compound	space group	case	theory	remark	result
ordered In0.25Al0.75P	P-43m	substitutional Pd impurity at the Al site (Pd_{Al}), ordered phase of the alloy	r2SCAN meta-GGA	this charge state isn't settled	Bader charge of the Pd atom (defect charge -1) 0.00 e
rhombohedral bismuth selenide	-	substitutional Pd impurity at the Bi site (Pd_{Bi})	r2SCAN+rVV10	-	Bader charge of the Pd atom (defect charge +1) 0.38 e; Bader charge of the Pd atom (defect charge 0) 0.36 e